Simulation summary

Within HSE12, the (100) face of YCo2BGe (space group I4mm) (thickness t = 5.6 Å) is found to have a density of states within about 0.2 eV of the Fermi energy of 0.310 states/eV per atom.

Within SevenNet-l3i5 (machine-learned potential), Zr2PdAl2 (space group P4/mbm) (remark: doubtful: the cell is unstable against strain in DFT) is found to have a C44 of 55.08 GPa, a polycrystalline Poisson's ratio ν (Hill average) of 0.328, a polycrystalline longitudinal sound velocity of 5.180 km s⁻¹, an isotropic aggregate VS of 2.622 km s⁻¹ and a θD from the mean sound velocity of 328.3 K.

Within PBEsol, Ga substituting for Tl in K2TlInO4 (space group P2/m) (1 in 6) is found to have a ΔE_sub of -2.4 eV.

Within r2SCAN, the Zn(Al) defect in Sr3Pt4Al4 (space group I-42m) (1 out of 12) is found to have a length of lattice vector a of 7.847 Å, a unit cell dimension c of 7.858 Å, a mean distance between the dopant and its 7 nearest neighbours of 2.717 Å and a relative change in volume per atom of -0.108 %.

Within EAM (force field), the (100) face of Pd3Ag4 (space group Immm) (thickness t = 4.2 Å) is found to have a surface energy γ of 1.4 J m⁻².

The (001) face of scheelite-type LiScF4 (thickness t = 7.5 Å) was studied in r2SCAN, where its ionisation energy equals 9.7 eV.

A sheet of Nb2Sn3S7Se3 (space group Cm) (1 ML) was studied in LDA, where its electron affinity χ equals 5.7 eV.

Al substituting for Co in Fe2CoGe (space group F-43m) (1 in 8) was studied in PBEsol, where its ΔE_sub equals 0.8 eV.

Within HSE06, the Ba(Sr) defect in SrCuIn3 (space group I4mm) (1 out of 5) is found to have a ΔE_sub of -0.1 eV.

Within PBEsol, CaCu2GeS4 (space group I-42m) is found to have a formation energy per atom of -0.8 eV/atom.

Sc2Fe3RuC2P2 (space group Cm) was studied in r2SCAN, where its density equals 6.091 g/cm3, its ⟨dNN⟩ equals 1.983 Å, its length of lattice vector a equals 10.47 Å, its cell parameter along the b axis equals 3.516 Å, its unit cell dimension c equals 6.586 Å and its angle between the a and c axes of the conventional cell equals 90.88 deg.

The neutral Ga(In) defect (site 2 of 2) in In3Ga3Al2P8 (space group P-4) (32 atoms per supercell) was studied in r2SCAN, where its average displacement of first-nearest-neighbor atoms away from the defect site equals -0.133 Å and its largest atomic shift in the host crystal equals 0.134 Å.